Simulation summary

The initial uptake of tricarbonyl(trimethylenemethane)ruthenium after the inhibitor (dimethylamino)trimethylsilane (100 Pa; a layer with a one-molecule gap in each cell wherever it stays) on bare (001)-oriented C54 TiSi2 compared to amorphous SiO2 having 4.1 OH sites per square nanometer (at 10 Pa precursor) was studied in transition-state theory on rev-vdW-DF2//r²SCAN+rVV10 (no better than guessing on published processes) (remark: this method missed its lab check on sticking probabilities; first steps on ideal surfaces, not a film's selectivity; one patch of a glass that a learned potential made; the limits are for a further step that takes 1 s or no time; the reference surface relaxed to a lower form; the slab has a lower form; this approach missed its lab check on selectivity; uptake on SiO2 is rough; uptake on TiSi2(001) is rough), where its lower limit of lg(r_TiSi2(001)/r_SiO2) at 250 °C equals 16.8 and its upper estimate of the log10 relative uptake rate, TiSi2 (001) versus SiO2, at 250 °C equals 19.3.